DFT results

Task: estimate the PBEsol + non-self-consistent spin-orbit coupling on rescaled r2SCAN geometries result for a free-standing (110) slab, 1.89 nm thick, of rhodium aluminide in Pm-3m (conduction along [001] at 300 K, 9 atomic planes thick) (remark: not checked against measurements).
Answer: ballistic conductance per unit width at E − EF = -0.2 eV 12.4 G₀/nm, ballistic conductance per unit width at E − EF = -0.1 eV 12.5 G₀/nm, ballistic conductance per unit width at E − EF = +0.1 eV 13.3 G₀/nm and ballistic conductance per unit width at E − EF = +0.2 eV 13.9 G₀/nm

Q: What does r2SCAN give for a free-standing (112) slab, 0.44 nm thick, of niobium monophosphide in I4_1md (asymmetric slab of 4 atomic layers, Nb-terminated top surface, T = 300 K, transport along [1-10]) (remark: not checked against measurements; gapped, so only thermal carriers conduct and the value is very unsure)?
A: The ballistic conductance per unit width is 0.0838 G₀/nm, the G_ballistic/A is 0.0148 ×10¹⁵ S/m², the ballistic conductance per unit area relative to bulk is 0.224 and the conductivity ratio σ/σ_bulk assuming equal, constant relaxation times is 0.0728.

Task: estimate the PBEsol + non-self-consistent spin-orbit coupling on rescaled r2SCAN geometries result for a free-standing (100) slab, 2.98 nm thick, of elemental tantalum in Im-3m (conduction along [001] at 300 K, 18 atomic planes thick) (remark: not checked against measurements).
Answer: ballistic conductance per unit width at E − EF = -0.2 eV 63.0 G₀/nm, ballistic conductance per unit width at E − EF = -0.1 eV 58.7 G₀/nm, ballistic conductance per unit width at E − EF = +0.1 eV 48.4 G₀/nm and ballistic conductance per unit width at E − EF = +0.2 eV 45.4 G₀/nm

Task: estimate the RPBE on rescaled r2SCAN geometries result for a free-standing (010) slab, 1.84 nm thick, of nickel monosilicide in Pnma (conduction along [100] at 300 K, 11 atomic planes thick) (remark: not checked against measurements).
Answer: ballistic conductance per unit width at E − EF = -0.2 eV 12.6 G₀/nm, ballistic conductance per unit width at E − EF = -0.1 eV 12.9 G₀/nm, ballistic conductance per unit width at E − EF = +0.1 eV 14.2 G₀/nm and ballistic conductance per unit width at E − EF = +0.2 eV 13.4 G₀/nm

Task: estimate the PBEsol + non-self-consistent spin-orbit coupling on rescaled r2SCAN geometries result for a free-standing 0.67 nm thick (112) film of TaAs in I41md (6 atomic layers, unlike faces with the top one Ta-terminated, 300 K, current along [1-10]) (remark: not checked against measurements; functionals differ widely on its moments; very sensitive to the Fermi level).
Answer: ballistic conductance per unit width 2.36 G₀/nm, G_ballistic/A 0.273 ×10¹⁵ S/m², ballistic conductance per unit area relative to bulk 7.62 and conductivity ratio σ/σ_bulk assuming equal, constant relaxation times 3.37

Task: estimate the PBEsol on rescaled r2SCAN geometries result for a free-standing (100) slab, 1.7 nm thick, of copper dialuminide in I4/mcm (17 atomic layers, symmetric Al termination, as-cut d12 = 1.09 Å to the subsurface Al layer, T = 300 K, I ∥ [001]) (remark: not checked against measurements).
Answer: ballistic conductance per unit width at E − EF = -0.2 eV 18.5 G₀/nm, ballistic conductance per unit width at E − EF = -0.1 eV 19.2 G₀/nm, ballistic conductance per unit width at E − EF = +0.1 eV 20.7 G₀/nm and ballistic conductance per unit width at E − EF = +0.2 eV 20.6 G₀/nm

Task: estimate the PBEsol on rescaled r2SCAN geometries result for a free-standing (111) slab, 1.23 nm thick, of cobalt disilicide in Fm-3m (12 atomic layers thick, terminated on each side by Si 0.77 Å above the next Co plane before relaxation, ordered top-side F adsorption at 8.2×10¹⁴ atoms/cm², [1-21] transport at 300 K) (remark: not checked against measurements).
Answer: ballistic conductance per unit width 11.0 G₀/nm, G_ballistic/A 0.694 ×10¹⁵ S/m², ballistic conductance per unit area relative to bulk 0.848, conductivity ratio σ/σ_bulk assuming equal, constant relaxation times 0.690 and G_bal/G_bal,clean along the same crystal direction 0.812

Task: estimate the r2SCAN result for a free-standing 1.7 nm thick (001) film of TiSi2 in Fddd (with a the shortest axis and c the longest, 8 atomic layers, with 5.1 N atoms/nm² adsorbed in an ordered layer on the top face, 300 K, current along [100]) (remark: not checked against measurements; magnetic here, unlike the bulk, perhaps spuriously; functionals differ widely on its moments).
Answer: ballistic conductance per unit width at E − EF = -0.2 eV 11.6 G₀/nm, ballistic conductance per unit width at E − EF = -0.1 eV 11.0 G₀/nm, ballistic conductance per unit width at E − EF = +0.1 eV 9.86 G₀/nm and ballistic conductance per unit width at E − EF = +0.2 eV 10.6 G₀/nm

Q: What does r2SCAN give for a free-standing 1.06 nm thick (110) film of IrAl in Pm-3m (5 atomic layers, with 7.9 Cl atoms/nm² adsorbed in an ordered layer on the top face, 300 K, current along [1-10]) (remark: not checked against measurements; the adsorbed atoms are so close that they probably repel and overlap)?
A: The ballistic conductance per unit width at E − EF = -0.2 eV is 5.39 G₀/nm, the ballistic conductance per unit width at E − EF = -0.1 eV is 5.14 G₀/nm, the ballistic conductance per unit width at E − EF = +0.1 eV is 4.42 G₀/nm and the ballistic conductance per unit width at E − EF = +0.2 eV is 3.93 G₀/nm.

Q: What does PBEsol on rescaled r2SCAN geometries give for a free-standing (100) slab, 4.04 nm thick, of iridium in Fm-3m (conduction along [001] at 300 K, 21 atomic planes thick) (remark: not checked against measurements; a lower magnetic state may have been missed)?
A: The ballistic conductance per unit width is 92.4 G₀/nm, the G_ballistic/A is 1.78 ×10¹⁵ S/m², the ballistic conductance per unit area relative to bulk is 0.864 and the conductivity ratio σ/σ_bulk assuming equal, constant relaxation times is 0.731.

Task: estimate the PBEsol on rescaled r2SCAN geometries result for a free-standing 1.86 nm thick (100) film of Au in Fm-3m (9 atomic layers, 300 K, current along [011]) (remark: not checked against measurements).
Answer: ballistic conductance per unit width 20.8 G₀/nm, G_ballistic/A 0.878 ×10¹⁵ S/m², ballistic conductance per unit area relative to bulk 0.956 and conductivity ratio σ/σ_bulk assuming equal, constant relaxation times 0.891

Task: estimate the PBEsol + non-self-consistent spin-orbit coupling on rescaled r2SCAN geometries result for a free-standing (110) slab, 1.21 nm thick, of elemental rhodium in Fm-3m (conduction along [001] at 300 K, 9 atomic planes thick) (remark: not checked against measurements; functionals differ widely on its moments).
Answer: ballistic conductance per unit width at E − EF = -0.2 eV 18.5 G₀/nm, ballistic conductance per unit width at E − EF = -0.1 eV 20.4 G₀/nm, ballistic conductance per unit width at E − EF = +0.1 eV 21.9 G₀/nm and ballistic conductance per unit width at E − EF = +0.2 eV 21.5 G₀/nm

Task: estimate the PBEsol + non-self-consistent spin-orbit coupling on rescaled r2SCAN geometries result for a free-standing (110) slab, 0.68 nm thick, of tungsten silicide in I4/mmm (slab of 3 atomic layers, ordered O adlayer (5.6 atoms/nm²) on the top surface, 300 K, transport along [1-1-1]) (remark: not checked against measurements).
Answer: ballistic conductance per unit width 5.52 G₀/nm, G_ballistic/A 0.628 ×10¹⁵ S/m², ballistic conductance per unit area relative to bulk 3.84, conductivity ratio σ/σ_bulk assuming equal, constant relaxation times 1.77 and G_bal/G_bal,clean along the same crystal direction 0.813

Task: estimate the r2SCAN on rescaled PBEsol geometries result for a free-standing (111) slab, 0.8 nm thick, of cobalt metal in Fm-3m (conduction along [10-1] at 300 K, 4 atomic planes thick) (remark: not checked against measurements; a lower magnetic state may have been missed).
Answer: ballistic conductance per unit width at E − EF = -0.2 eV 12.3 G₀/nm, ballistic conductance per unit width at E − EF = -0.1 eV 13.3 G₀/nm, ballistic conductance per unit width at E − EF = +0.1 eV 12.6 G₀/nm and ballistic conductance per unit width at E − EF = +0.2 eV 12.2 G₀/nm

Task: estimate the r2SCAN result for a free-standing (101) slab, 0.59 nm thick, of moly disilicide in I4/mmm (6 atomic layers thick, terminated on each side by Si 0.99 Å above the next Mo plane before relaxation, ordered top-side H adsorption at 7.4×10¹⁴ atoms/cm², [010] transport at 300 K) (remark: not checked against measurements).
Answer: ballistic conductance per unit width at E − EF = -0.2 eV 3.07 G₀/nm, ballistic conductance per unit width at E − EF = -0.1 eV 3.13 G₀/nm, ballistic conductance per unit width at E − EF = +0.1 eV 3.74 G₀/nm and ballistic conductance per unit width at E − EF = +0.2 eV 3.19 G₀/nm

Task: estimate the PBEsol on rescaled r2SCAN geometries result for a free-standing 0.8 nm thick (0001) film of MoP in P-6m2 (5 atomic layers, both faces Mo-terminated, with 5.5 F atoms/nm² adsorbed in an ordered layer on the top face, 300 K, current along [11-20]) (remark: not checked against measurements).
Answer: ballistic conductance per unit width 6.99 G₀/nm, G_ballistic/A 0.686 ×10¹⁵ S/m², ballistic conductance per unit area relative to bulk 1.09 and conductivity ratio σ/σ_bulk assuming equal, constant relaxation times 0.474